First-principles data

1T-hafnium disulfide, Bi<sub>S</sub> by hybrid DFT (HSE06) → nearest-neighbour Bi–S distance, charge state +5 2.57 Å, Δr(Bi) from the lattice site, q = +5 2.41 Å, nearest-neighbour Bi–S distance, charge state +4 2.66 Å, Δr(Bi) from the lattice site, q = +4 2.13 Å, nearest-neighbour Bi–S distance, charge state +3 2.71 Å, Δr(Bi) from the lattice site, q = +3 1.84 Å